Simulation summary

Crystal & Case & Method & Remark & ΔE‡ relative to the adsorbed reactants [eV] & E(TS) − E(separated reactants) [eV] & Reverse activation barrier [eV] \\
\hline
bare β-Si3N4(10-10) & etch step CH3Cl(g) → CH3 (on 1 N) + Cl (on 1 Si), with the surface's N-Si parted (CH3Cl breaking its C-Cl bond), 1.32 nm² cell & r2SCAN+rVV10 & not checked against measurements & 0.55 & -0.68 & 3.59 \\